Calculated properties

Ag₂SnTe₂Se in Cmc2₁, orthorhombic was studied in r2SCAN+rVV10, where its ∂Eg/∂p equals 18.8 meV/GPa, its calculated change in band gap per unit volumetric strain equals -0.85 eV, its calculated direct band gap deformation potential ∂Eg,dir/∂ln V equals -0.61 eV and its modulus of hydrostatic compression equals 45.2 GPa.